LaSc3Te6 (space group P2_1/m) by r2SCAN+rVV10 => electron mass (along b) 0.50 m_e, electron mass (at 2° from a) 1.3 m_e, electron mass (at 2° from the normal to the ab plane) 1.4 m_e
(NH3OH)Cl (space group P21/c) by r2SCAN+rVV10 => electron mass (at 6° from c) 0.58 m_e, electron mass (along b) 0.77 m_e, electron mass (at 6° from the normal to the bc plane) 0.99 m_e
Tl2LaPrS4 (space group P2/m) by r2SCAN+rVV10 => electron mass (along b) 0.85 m_e, electron mass (at 3° from a) 0.94 m_e, electron mass (at 3° from the normal to the ab plane) 3.5 m_e
KCo(SeO4)2 (space group C2/m) by r2SCAN+U => electron mass (along a) 4.5 m_e, electron mass (along b) 8.7 m_e
K4OBrCl (space group Cmcm) by r2SCAN+rVV10 => electron mass (along c) 0.44 m_e, electron mass (along a) 0.44 m_e, electron mass (along b) 0.51 m_e
AlPO4 (space group Cmcm) by r2SCAN => electron mass (along a) 0.42 m_e, electron mass (along b) 0.48 m_e, electron mass (along c) 0.48 m_e
Ca2LaMoO6 (space group P-1) by r2SCAN+U => electron mass (at 7° from b) 1.6 m_e, electron mass (at 7° from c) 3.8 m_e, electron mass (normal to the bc plane) 9.4 m_e
C4H2N3S2 (space group P-1) by r2SCAN+rVV10 => electron mass (at 6° from a) 1.4 m_e, electron mass (at 16° from the normal to the ac plane) 3.2 m_e, electron mass (at 5° from the normal to the ab plane) 5.0 m_e
KNa2AuO2 (space group Pnnm) by r2SCAN => electron mass (along c) 1.4 m_e, electron mass (along a) 1.4 m_e, electron mass (along b) 1.9 m_e
Cs2NpO2S2 (space group C2/m) by r2SCAN+rVV10 => electron mass (along b) 1.5 m_e, electron mass (along c) 39 m_e
Ra3CoNb2O9 (space group P-3m1) by r2SCAN+U => electron mass (in the ab plane) 1.3 m_e, electron mass (along c) 1.1 m_e
Pr6N3S4Br (space group Pnma) by r2SCAN => electron mass (along a) 1.4 m_e, electron mass (along b) 1.5 m_e, electron mass (along c) 11 m_e